Calculated properties

* monoclinic C2H2N6O4 (P2_1/c), P = 3 GPa: HSE06+D3(BJ) calculated min. direct gap 4.762 eV
* orthorhombic Ta2PtSi2 (Immm), fixed Zr2PtSi2 cell: OFR2 mean density of states in a window of roughly ±0.2 eV centred on E_F 0.343 states/eV per atom